Task: estimate the DFT-r2SCAN result for WO₃ (tungsten trioxide) (space group Pbcm, no. 57).
Answer: G-modulus 71.3 GPa, tensile modulus 186 GPa, negative ratio of transverse to axial strain 0.31, density 6.90 g cm⁻³, K 155 GPa and Ranganathan–Ostoja-Starzewski anisotropy index 0.97
In experiments on WO3 (P21/c), the density is 7.16 g/cm³ and the bulk modulus is 27 GPa.

Task: estimate the DFT-r2SCAN result for the strontium zirconium oxide Sr₂Zr₃O₈ (space group C2/m, no. 12).
Answer: G-modulus 48.9 GPa, tensile modulus 129 GPa, negative ratio of transverse to axial strain 0.31, density 4.79 g cm⁻³, K 111 GPa and Ranganathan–Ostoja-Starzewski anisotropy index 0.72

Task: estimate the DFT-r2SCAN result for the barium lanthanum zirconium oxide Ba₂LaZrO₆ (space group C2/m, no. 12).
Answer: G-modulus 41.4 GPa, tensile modulus 110 GPa, negative ratio of transverse to axial strain 0.33, density 5.93 g cm⁻³, K 103 GPa and Ranganathan–Ostoja-Starzewski anisotropy index 0.34

Task: estimate the DFT-r2SCAN result for Ca2AuZn4Ga3 (space group P-4m2).
Answer: G-modulus 25.9 GPa, tensile modulus 69.1 GPa, negative ratio of transverse to axial strain 0.33, density 6.53 g cm⁻³, K 67.7 GPa and Ranganathan–Ostoja-Starzewski anisotropy index 0.31

Q: What does DFT-r2SCAN give for the ytterbium nickel germanide YbNi₂Ge₂ (space group I4/mmm, no. 139)?
A: The G-modulus is 47.1 GPa, the tensile modulus is 124 GPa, the negative ratio of transverse to axial strain is 0.32, the density is 9.10 g cm⁻³, the K is 112 GPa and the Ranganathan–Ostoja-Starzewski anisotropy index is 0.26.

Task: estimate the r²SCAN+rVV10 result for La₄SbS₃ (space group Pmmm, no. 47).
Answer: G-modulus 40.9 GPa, tensile modulus 104 GPa, negative ratio of transverse to axial strain 0.27, density 5.79 g cm⁻³, K 76.2 GPa and Ranganathan–Ostoja-Starzewski anisotropy index 2.0

Q: What does r²SCAN+rVV10 give for the strontium scandium aluminum selenide Sr₂ScAlSe₅ (space group Cmc2₁, no. 36)?
A: The G-modulus is 26.8 GPa, the tensile modulus is 67.6 GPa, the negative ratio of transverse to axial strain is 0.26, the density is 4.63 g cm⁻³, the K is 46.5 GPa and the Ranganathan–Ostoja-Starzewski anisotropy index is 0.64.

Q: What does DFT-r2SCAN give for the aluminum tin oxide Al₄SnO₇ (space group Pmn2₁, no. 31)?
A: The G-modulus is 37.4 GPa, the tensile modulus is 91.0 GPa, the negative ratio of transverse to axial strain is 0.22, the density is 3.46 g cm⁻³, the K is 51.7 GPa and the Ranganathan–Ostoja-Starzewski anisotropy index is 0.60.

Task: estimate the DFT-r2SCAN result for V10Ge6B (space group P-31m).
Answer: G-modulus 121 GPa, tensile modulus 294 GPa, negative ratio of transverse to axial strain 0.21, density 7.09 g cm⁻³, K 171 GPa and Ranganathan–Ostoja-Starzewski anisotropy index 0.11

Task: estimate the DFT-r2SCAN result for the yttrium magnesium indium sulfide YMgInS₄ (space group Imma, no. 74).
Answer: G-modulus 27.2 GPa, tensile modulus 72.4 GPa, negative ratio of transverse to axial strain 0.33, density 3.61 g cm⁻³, K 70.7 GPa and Ranganathan–Ostoja-Starzewski anisotropy index 0.67

Task: estimate the r²SCAN+rVV10 result for C15H12O2 (space group P21).
Answer: G-modulus 5.2 GPa, tensile modulus 13.7 GPa, negative ratio of transverse to axial strain 0.31, density 1.41 g cm⁻³, K 12.1 GPa and Ranganathan–Ostoja-Starzewski anisotropy index 0.76

Q: What does DFT-r2SCAN give for the sodium strontium bismuth oxide NaSr₃BiO₆ (space group R-3c, no. 167)?
A: The G-modulus is 48.9 GPa, the tensile modulus is 124 GPa, the negative ratio of transverse to axial strain is 0.26, the density is 5.84 g cm⁻³, the K is 86.8 GPa and the Ranganathan–Ostoja-Starzewski anisotropy index is 0.15.

Task: estimate the r²SCAN+U result for RhCrGeO₆ (space group P4₂nm, no. 102).
Answer: G-modulus 121 GPa, tensile modulus 312 GPa, negative ratio of transverse to axial strain 0.29, density 6.10 g cm⁻³, K 245 GPa and Ranganathan–Ostoja-Starzewski anisotropy index 1.8

Q: What does r²SCAN+rVV10 give for BSF (space group Amm2, no. 38)?
A: The G-modulus is 13.4 GPa, the tensile modulus is 33.7 GPa, the negative ratio of transverse to axial strain is 0.26, the density is 2.02 g cm⁻³, the K is 12.1 GPa and the Ranganathan–Ostoja-Starzewski anisotropy index is 19.

Q: What does r²SCAN+rVV10 give for the silver gold sulfide AgAuS₂ (space group C2/m, no. 12)?
A: The G-modulus is 15.3 GPa, the tensile modulus is 41.6 GPa, the negative ratio of transverse to axial strain is 0.35, the density is 7.65 g cm⁻³, the K is 40.4 GPa and the Ranganathan–Ostoja-Starzewski anisotropy index is 6.0.

Q: What does DFT-r2SCAN give for usovite (Al₂MgCaBa₂F₁₄)?
A: The G-modulus is 35.0 GPa, the tensile modulus is 90.4 GPa, the negative ratio of transverse to axial strain is 0.29, the density is 4.26 g cm⁻³, the K is 72.6 GPa and the Ranganathan–Ostoja-Starzewski anisotropy index is 0.16.
When it is measured, the density is 4.26 g/cm³ (usovite, calculated from X-ray cell).